Simulation summary

[DFT-PBEsol] Ti8ZnSb2 (C2/m), (001) surface, 6.4 Å film: surface energy per unit area = 1.6 J m⁻²